DFT results

orthorhombic ZnSiN2 in Pmc21 by HSE06 → calculated electronic band gap 4.21 eV